Calculated properties

Calculations on gaseous RhCl(OH)⁻ (triplet, anion of: chloro(hydroxo)rhodium) with ωB97M-V//ωB97X-D3(BJ) (remark: the singlet is spin-contaminated, so the true gap is probably about twice this) yield an electronic energy of the singlet relative to the triplet of 0.31 eV.